| Compound | Space group | Case | Functional | Remark | Result |
|---|---|---|---|---|---|
| rocksalt plutonium bismuthide | - | W substitutional on Pu (WPu), site fraction 1/16 | DFT-LDA | doubtful: it includes the strain energy of another functional's geometry | energy of substitution 3.9 eV |
| Sb<sub>4</sub>STe<sub>5</sub> | C2/m, no. 12 | free-standing 2D crystal, 1L | r²SCAN+D3(BJ) | - | electron affinity (EA) 4.2 eV |
| Ir<sub>3</sub>Ca<sub>5</sub>O<sub>12</sub> | P-62m, no. 189 | Ga substitutional on Ca (GaCa) (6-fold site), site fraction 1/10 | HSEsol | - | DOS within ~0.4 eV of E<sub>F</sub> 0.266 states/eV per atom |
| rhombohedral perovskite lanthanum aluminium oxide | - | Ta substitutional on La (TaLa), site fraction 1/8 | TM | - | cell spin magnetic moment 2 μB; maximum local spin moment 1.262 μB |
| V4Pd5 | I4/mmm | (001) surface, 7.4 Å film | MVS | - | DOS within ~0.2 eV of E<sub>F</sub> 0.904 states/eV per atom |
| stannite-type HgCu<sub>2</sub>GeTe<sub>4</sub> | - | neutral missing Cu atom (VCu), supercell size: 32 atoms | DFT (PBEsol) | - | avg. 1NN radial relaxation around the defect (+ outward, − inward) -0.137 Å; largest displacement magnitude among host-lattice atoms 0.165 Å |
| TlBeBr<sub>3</sub> | C2/m, no. 12 | (001)-oriented surface, 21.7 Å thick film | r2SCAN meta-GGA | - | surface energy 0.1 J/m² |
| PdTa | P4/nmm, no. 129 | (110)-oriented surface, 4.6 Å thick film | MACE-MPA-0 (machine-learned potential) | - | surface energy 1.8 J/m² |
| Mo<sub>2</sub>Nb<sub>2</sub>O<sub>11</sub> | R-3m, no. 166 | - | MACE-MPA-0+D3(BJ) (machine-learned potential) | without LO-TO splitting | top zone-centre optical mode 983 1/cm |
| Al<sub>2</sub>GaAs<sub>3</sub> | Pmn2<sub>1</sub>, no. 31 | (100)-oriented surface, 12.1 Å thick film | mTASK | - | electron affinity (EA) 3.5 eV |
| Mo<sub>2</sub>TaC | P6<sub>3</sub>/mmc, no. 194 | (11-20)-oriented surface, 6.0 Å thick film | DFT (PBEsol) | doubtful: the cells may differ in a second way, such as a distortion that only some of them made, so their differences needn't come from the stated change | DOS within ~0.2 eV of E<sub>F</sub> 0.831 states/eV per atom |
| RhFe<sub>5</sub> | C2/m, no. 12 | (100)-oriented surface, 12.9 Å thick film | DFT (PBEsol) | - | DOS within ~0.2 eV of E<sub>F</sub> 1.017 states/eV per atom; spin polarization ratio near the Fermi energy -17.10 %; maximum local spin moment 2.960 μB |
| In<sub>4</sub>Ni | R-3m, no. 166 | - | DFT (PBEsol) | - | DOS within ~0.4 eV of E<sub>F</sub> 0.469 states/eV per atom |
| Al<sub>5</sub>Co<sub>4</sub>V | P4/mmm, no. 123 | - | r2SCAN meta-GGA | - | unit cell dimension a 2.802 Å; unit-cell parameter c 15.06 Å; ρ 5.920 g/cm3; average nearest-neighbor distance ⟨d<sub>NN</sub>⟩ 2.464 Å; smallest interatomic separation 2.437 Å |
| WTiSiC3 | P3m1 | - | DFT (PBEsol) | without LO-TO splitting | top zone-centre optical mode 782 1/cm |
| CuHfSi<sub>2</sub> | P4/nmm, no. 129 | (100)-oriented surface, 9.1 Å thick film | HSE06 hybrid DFT | - | calculated band-gap energy 0.0 eV |
| Sc3Pd7 | C2/m | (100) surface, 21.1 Å film | MACE-MPA-0 (machine-learned potential) | - | surface energy 1.3 J/m² |
| Au<sub>3</sub>GeSb | P-1, no. 2 | (010)-oriented surface, 6.2 Å thick film | HSE06 hybrid DFT | doubtful | work function 4.6 eV |
| barium dioxide (BaO<sub>2</sub>) | Cmce, no. 64 | F substitutional on O (FO) (site 1 of 2), site fraction 1/16 | DFT (PBEsol) | - | energy of substitution -2.0 eV |
| Zn<sub>2</sub>Pb<sub>3</sub>S<sub>2</sub>Te<sub>3</sub> | Cm, no. 8 | - | HISS+SOC | - | calculated band-gap energy 1.1 eV |
| CuMgP | P6<sub>3</sub>mc, no. 186 | (11-20)-oriented surface, 5.9 Å thick film | DFT-LDA | doubtful: the cells may differ in a second way, such as a distortion that only some of them made, so their differences needn't come from the stated change | ionization potential (IP) 5.1 eV |
| AgNi<sub>2</sub>Co<sub>3</sub> | P-6m2, no. 187 | (11-20)-oriented surface, 3.8 Å thick film | DFT (PBEsol) | - | work function 4.5 eV |
| lithium hexafluoroplumbate(IV) (Li<sub>2</sub>PbF<sub>6</sub>) | R3, no. 146 | - | HSE06 hybrid DFT | - | calculated energy gap between occupied and unoccupied states 5.505 eV |
| zinc-blende AlP | F-43m | - | PET-MAD-S 1.6 (machine-learned potential) | - | cell volume per atom 21 Å³/atom |